First-principles data

r2SCAN+U predicts that Li$_{3}$VCl$_{6}$ (C2, monoclinic) has an effective mass of electrons of 12.00 m_0.
r2SCAN gives Sr3Ag8In3 (Immm) an optical absorption per unit volume of a small spherical particle in water between 400 and 700 nm of 25 μm²/μm³ and an optical absorption per unit volume of a small spherical particle in water between 700 and 1350 nm of 3.2 μm²/μm³.
r2SCAN predicts that Ni$_{2}$FeSe$_{4}$ (C2/m, monoclinic) has a second-order elastic constant C$_{44}$ of 41.9 GPa, a second-order elastic constant C$_{55}$ of 34.9 GPa, a second-order elastic constant C$_{66}$ of 28.2 GPa, a second-order elastic constant C$_{15}$ of -11.0 GPa, a second-order elastic constant C$_{25}$ of 1.5 GPa and a second-order elastic constant C$_{35}$ of -5.8 GPa.
r2SCAN gives Ca$_{3}$Pd$_{3}$Tl$_{2}$Pb (Amm2, orthorhombic) a reflectivity at 450 nm of 52 %, a reflectivity at 550 nm of 63 %, a reflectivity at 633 nm of 65 % and a reflectivity at 650 nm of 66 %.
r2SCAN predicts that CaYAuZn (F$\bar{4}$3m, cubic) has a calculated band-gap energy (incl. SOC) of 0.00 eV.
r2SCAN predicts that Np$_{2}$Ir$_{3}$Zn (R$\bar{3}$m, rhombohedral) has a magnetic moment of 1.21 Bohr magnetons per atom.
r2SCAN predicts that Ca$_{8}$Ag$_{2}$Si (Cm, monoclinic) has a (ρλ)_max (worst transport axis) of 68.9 ×10⁻¹⁶ Ω m² and a spin polarization P of the electric current of 38 %.
r2SCAN gives YCo$_{6}$Zn$_{6}$ (Immm, orthorhombic) a distance between nearest cobalt atoms of 2.43 Å, a Co–Zn nearest-neighbor distance of 2.49 Å, a distance between nearest zinc atoms of 2.54 Å and an Y–Zn nearest-neighbor distance of 2.87 Å.
r2SCAN gives calcium hydrogen phosphate (CaHPO$_{4}$) (P1, triclinic) a second-order elastic constant C$_{24}$ of -8.3 GPa, a second-order elastic constant C$_{25}$ of 2.9 GPa, a second-order elastic constant C$_{26}$ of -7.3 GPa, a second-order elastic constant C$_{34}$ of -1.5 GPa, a second-order elastic constant C$_{35}$ of -1.4 GPa and a second-order elastic constant C$_{36}$ of 0.3 GPa.
r2SCAN gives Sr$_{3}$Pt$_{2}$Sn$_{7}$ (Cmmm, orthorhombic) an avg. Bader vol. (Sr) of 19.9 Å3, an avg. Bader vol. (Pt) of 28.6 Å3 and an avg. Bader vol. (Sn) of 29.6 Å3.
r2SCAN with spin–orbit coupling gives 2H-tungsten diselenide a VB spin splitting of 0.00 meV, a VB spin-splitting coefficient α of 0.00 eV Å, a conduction band spin-splitting energy of 0.00 meV and a conduction-band spin-splitting constant α of 0.00 eV Å.
r2SCAN gives YNiGaAl$_{3}$ (Cmcm, orthorhombic) a gallium electric field gradient (V$_{zz}$) of 5.41 ×10²¹ V/m², a (V$_{xx}$ − V$_{yy}$)/V$_{zz}$ at the Ga site of 0.65, an absolute value of the nuclear quadrupole coupling constant of gallium of 22.4 MHz and a maximum gallium nuclear quadrupole resonance (NQR) frequency of 12.0 MHz.
r2SCAN predicts that CaYGaGe (Amm2, orthorhombic) has a heat of formation of -0.77 eV atom⁻¹.
HSE06 gives Li$_{3}$VO$_{4}$·8H$_{2}$O (Pc, monoclinic) a calculated direct band gap of 5.71 eV and a calculated band-gap energy (incl. SOC) of 5.71 eV.
r2SCAN predicts that PuZn$_{2}$ (Fd$\bar{3}$m, cubic) has an avg. Bader charge (Pu) of 0.89 e and an avg. Bader charge (Zn) of -0.45 e.
r2SCAN+rVV10 gives K4SrP2S8 (Ibam) a P–S nearest-neighbor distance of 2.03 Å, a Sr–S nearest-neighbor distance of 3.11 Å and a K–S nearest-neighbor distance of 3.12 Å.
r2SCAN+U gives Ba$_{2}$FeUO$_{6}$ (Fm$\bar{3}$m, cubic) a n(Ba 5p) per atom summed over filled states of 5.9, a mean energy of the filled barium 5p states measured from the valence band edge of -11.82 eV, a n(Fe 3d) per atom summed over filled states of 5.6, a mean energy of the filled iron 3d states measured from the valence band edge of -6.37 eV, a n(U 6d) per atom summed over filled states of 1.7 and a mean energy of the filled uranium 6d states measured from the valence band edge of -3.79 eV.
r2SCAN predicts that Na$_{2}$LaAtO$_{6}$ (R$\bar{3}$, rhombohedral) has a heat of formation of -1.66 eV atom⁻¹.
r2SCAN predicts that Ce$_{2}$Fe$_{12}$Co$_{5}$ (R$\bar{3}$m, rhombohedral) has a magnetisation μ$_{0M}$ of 1.70 T and a P(E$_{F}$) of -69 %.
r2SCAN predicts that Zr$_{3}$WN$_{6}$ (Cmc2$_{1}$, orthorhombic) has a second-order elastic constant C$_{44}$ of 51.1 GPa, a second-order elastic constant C$_{55}$ of 61.0 GPa and a second-order elastic constant C$_{66}$ of 61.5 GPa.
r2SCAN gives LaPd$_{5}$In$_{2}$ (Immm, orthorhombic) (remark: metallic, and in good metals electrons carry most of the heat) a bulk-to-shear modulus ratio of 6.66, a v$_{l}$ of 3.72 km s⁻¹, a transverse wave speed c$_{T}$ of 1.32 km s⁻¹, a Debye velocity of 1.50 km s⁻¹, a θ$_{D}$ of 165 K and a minimum lattice thermal conductivity κ$_{min}$ of 0.49 W/(m K).
r2SCAN+U+rVV10 predicts that CoWTeO$_{6}$ (P2$_{1}$2$_{1}$2, orthorhombic) has a bandgap pressure coefficient α$_{P}$ of -34.3 meV/GPa, a calculated band gap volume deformation potential of 2.36 eV, a calculated logarithmic volume derivative of the minimum direct bandgap of 2.70 eV, a normalized volume derivative of the magnetic moment, (V/M)(dM/dV) of 0.04 and a B of 68.8 GPa.
r2SCAN predicts that MgAg$_{2}$Zn$_{2}$ (C2/m, monoclinic) has a distance between nearest zinc atoms of 2.64 Å, an Ag–Zn nearest-neighbor distance of 2.74 Å and a Mg–Ag nearest-neighbor distance of 2.78 Å.
r2SCAN predicts that FeCoCuGe$_{2}$ (Pmma, orthorhombic) has a Fe–Ge nearest-neighbor distance of 2.37 Å, a Co–Ge nearest-neighbor distance of 2.41 Å and a distance between nearest copper atoms of 2.46 Å.